Q: What does CCSD(T)//ωB97X-D3(BJ) give for the gas-phase dissociative ionization e⁻ + AlF₃(py) → AlF₃⁺ + pyridine + 2 e⁻ (py: pyridine) (remark: not checked against measurements)?
A: The Eth (thermochemical, 0 K) is 16.41 eV.

Q: What does r2SCAN+rVV10 give for a surface Zr atom (bonded to 6 O, and to Co of the adsorbate; 1.1 Å below the adsorbate-free surface's top heavy atom) beside intact adsorbed CoCp(CO)2 on bare (1̄11) surface of monoclinic ZrO₂ (coverage 0.75 per nm²)?
A: The shortest Zr–O bond length is 2.08 Å, the largest bonded Zr–O distance is 2.27 Å and the d(Zr–Co_ads) is 3.34 Å.

Q: What does HSE06 give for iron at the gallium position adjacent to oxygen at the nitrogen position in hexagonal GaN (charge 0, spin 2, about Cs symmetry, nucleus: O with 3 Ga at 1.96 to 1.98 Å and 1 Fe at 2.20 Å, part of the defect, 2.2 Å from the atom with the most spin)?
A: The ¹⁷O isotropic hyperfine coupling constant is -8.65 MHz, the A_dip(¹⁷O) (A∥ = A_iso + 2A_dip) is -1.48 MHz, the e²qQ/h for ¹⁷O is 2.83 MHz, the asymmetry parameter η is 0.11, the N↑ − N↓ in the atom's Voronoi cell is 0.042 electrons and the site-projected net spin of s character (PAW sphere) is 0.004 electrons.

Task: estimate the r2SCAN+rVV10 result for an N atom (bonded to N) of intact adsorbed N2O on amorphous HfO₂ surface with F at an areal density of 6.7 atoms/nm² (coverage 0.84 per nm²) (remark: one small patch, and a learned potential made the glass; the surface is metastable, as it has a lower form).
Answer: r(N-N) 1.12 Å and z coordinate relative to the highest non-hydrogen atom of the slab without adsorbate 1.0 Å